Simulation summary

## tetragonal Pt5ZnAs (P4/mmm), relaxed using the r2SCAN functional
PBEsol + Boltzmann transport with a constant mean free path results
remark: the same calculation in r2SCAN missed its lab check
low-field ordinary Hall constant at 295 K for a field applied along the a direction (positive if hole-like): 6.09 ×10⁻¹⁰ m³/C
ordinary weak-field Hall coefficient at 295 K with the field along the c axis (negative for electron-like carriers): 2.79 ×10⁻¹⁰ m³/C
directionally averaged low-field Hall coefficient R0 at T = 295 K: 4.99 ×10⁻¹⁰ m³/C

## cubic Laves phase NaAu2, relaxed using the r2SCAN functional
r2SCAN + Boltzmann transport with a constant mean free path results
remark: this method missed its lab check; the bands' parts of the mean Hall coefficient nearly cancel, so unequal scattering could change even its sign
ordinary low-field Hall coefficient RH at 295 K (negative for electrons): -1.59 ×10⁻¹⁰ m³/C

## NiAs-type PtSb (P6_3/mmc), relaxed using the r2SCAN functional
r2SCAN+SOC + Boltzmann transport with a constant mean free path results
remark: the same calculation in r2SCAN missed its lab check
low-field ordinary Hall constant at 295 K for a field applied along the a direction (positive if hole-like): -0.773 ×10⁻¹⁰ m³/C
ordinary weak-field Hall coefficient at 295 K with the field along the c axis (negative for electron-like carriers): -2.59 ×10⁻¹⁰ m³/C
directionally averaged low-field Hall coefficient R0 at T = 295 K: -1.38 ×10⁻¹⁰ m³/C

## orthorhombic Lu3Ru (Pnma), after r2SCAN structural relaxation, unit cell with c < a < b
r2SCAN+SOC + Boltzmann transport with a constant mean free path results
remark: the same calculation in r2SCAN missed its lab check
low-field ordinary Hall constant at 295 K for a field applied along the a direction (positive if hole-like): -10.8 ×10⁻¹⁰ m³/C
ordinary Hall effect (OHE) coefficient in a weak b-axis magnetic field at 295 K (negative for electrons): -18.3 ×10⁻¹⁰ m³/C
ordinary weak-field Hall coefficient at 295 K with the field along the c axis (negative for electron-like carriers): -0.761 ×10⁻¹⁰ m³/C
directionally averaged low-field Hall coefficient R0 at T = 295 K: -9.97 ×10⁻¹⁰ m³/C

## antiperovskite Ti3InC (Pm-3m), relaxed using the r2SCAN functional
r2SCAN+SOC + Boltzmann transport with a constant relaxation time results
remark: the same calculation in r2SCAN missed its lab check on Hall coefficients for a constant mean free path
ordinary low-field Hall coefficient RH at 295 K (negative for electrons): 1.97 ×10⁻¹⁰ m³/C

## ScNi4As2 (P42/mnm), r2SCAN structure
LAK + Boltzmann transport with a constant relaxation time results
remark: the same calculation in r2SCAN missed its lab check on Hall coefficients for a constant mean free path; the mean Hall coefficient's sign depends on the scattering that is assumed; so anisotropic that a polycrystal's value can lie far from the mean
low-field ordinary Hall constant at 295 K for a field applied along the a direction (positive if hole-like): 0.351 ×10⁻¹⁰ m³/C
ordinary weak-field Hall coefficient at 295 K with the field along the c axis (negative for electron-like carriers): 4.91 ×10⁻¹⁰ m³/C
directionally averaged low-field Hall coefficient R0 at T = 295 K: 1.87 ×10⁻¹⁰ m³/C

## Y5Ge3 (P63/mcm), r2SCAN structure
LAK + Boltzmann transport with a constant relaxation time results
remark: the same calculation in r2SCAN missed its lab check on Hall coefficients for a constant mean free path
low-field ordinary Hall constant at 295 K for a field applied along the a direction (positive if hole-like): -14.8 ×10⁻¹⁰ m³/C
ordinary weak-field Hall coefficient at 295 K with the field along the c axis (negative for electron-like carriers): -17.4 ×10⁻¹⁰ m³/C
directionally averaged low-field Hall coefficient R0 at T = 295 K: -15.6 ×10⁻¹⁰ m³/C

## hexagonal HfPtAl (P-62m), relaxed using the r2SCAN functional
HSE06 + Boltzmann transport with a constant relaxation time results
remark: the same calculation in r2SCAN missed its lab check on Hall coefficients for a constant mean free path; so anisotropic that a polycrystal's value can lie far from the mean
low-field ordinary Hall constant at 295 K for a field applied along the a direction (positive if hole-like): 5.90 ×10⁻¹⁰ m³/C
ordinary weak-field Hall coefficient at 295 K with the field along the c axis (negative for electron-like carriers): 12.0 ×10⁻¹⁰ m³/C
directionally averaged low-field Hall coefficient R0 at T = 295 K: 7.95 ×10⁻¹⁰ m³/C

## MgOs3B4 (Cmcm), r2SCAN structure, axes a < c < b
PBEsol + Boltzmann transport with a constant mean free path results
remark: the same calculation in r2SCAN missed its lab check; so anisotropic that a polycrystal's value can lie far from the mean
low-field ordinary Hall constant at 295 K for a field applied along the a direction (positive if hole-like): -3.10 ×10⁻¹⁰ m³/C
ordinary Hall effect (OHE) coefficient in a weak b-axis magnetic field at 295 K (negative for electrons): 2.04 ×10⁻¹⁰ m³/C
ordinary weak-field Hall coefficient at 295 K with the field along the c axis (negative for electron-like carriers): -0.239 ×10⁻¹⁰ m³/C
directionally averaged low-field Hall coefficient R0 at T = 295 K: -0.431 ×10⁻¹⁰ m³/C

## CaPdSi (P21/c), r2SCAN structure, axes b < a < c
r2SCAN+SOC + Boltzmann transport with a constant mean free path results
remark: the same calculation in r2SCAN missed its lab check; a component's sign depends on the scattering that is assumed
directionally averaged low-field Hall coefficient R0 at T = 295 K: 0.787 ×10⁻¹⁰ m³/C

## tetragonal Nb4CoP (P4/mcc), relaxed using the r2SCAN functional
LAK + Boltzmann transport with a constant mean free path results
remark: the same calculation in r2SCAN missed its lab check; the mean Hall coefficient's sign depends on the scattering that is assumed
low-field ordinary Hall constant at 295 K for a field applied along the a direction (positive if hole-like): -2.21 ×10⁻¹⁰ m³/C
ordinary weak-field Hall coefficient at 295 K with the field along the c axis (negative for electron-like carriers): 4.89 ×10⁻¹⁰ m³/C
directionally averaged low-field Hall coefficient R0 at T = 295 K: 0.156 ×10⁻¹⁰ m³/C

## BaOs2P2 (I4/mmm), r2SCAN structure
r2SCAN + Boltzmann transport with a constant relaxation time results
remark: this method missed its lab check on Hall coefficients for a constant mean free path; so anisotropic that a polycrystal's value can lie far from the mean
low-field ordinary Hall constant at 295 K for a field applied along the a direction (positive if hole-like): 2.75 ×10⁻¹⁰ m³/C
ordinary weak-field Hall coefficient at 295 K with the field along the c axis (negative for electron-like carriers): -5.54 ×10⁻¹⁰ m³/C
directionally averaged low-field Hall coefficient R0 at T = 295 K: -0.009 ×10⁻¹⁰ m³/C